When GaAl$_{3}$P$_{2}$Sb$_{2}$ (Amm2, #38) ([001] axis strained uniaxially by -1%) is calculated with HSE06, the atomic volume is 24.5 Å3/atom.
We ran r2SCAN on EuAg$_{4}$Sn (F$\bar{4}$3m, #216) and found that its atomic volume is 21.0 Å3/atom.
When Hf2VS2Se4 (Cm) is calculated with rev-vdW-DF2, the atomic volume is 22.2 Å3/atom.
When MgZn$_{3}$Po$_{4}$ (P$\bar{4}$3m, #215) is calculated with HISS, the atomic volume is 32.7 Å3/atom.
When Pt$_{8}$Al (I4/mmm, #139) is calculated with MEAM (force field), the atomic volume is 14.8 Å3/atom.
We ran HSE06 on delta-potassium hexafluoroaluminate (ε$_{biax}$ = -1% in the (001) plane) and found that its atomic volume is 15.8 Å3/atom.
When PdPt$_{5}$ (C2/m, #12) (at a pressure of 2.5 GPa) is calculated with r2SCAN, the atomic volume is 15.1 Å3/atom.
When Au$_{2}$NiSn (R3m, #160) is calculated with HISS, the atomic volume is 18.1 Å3/atom.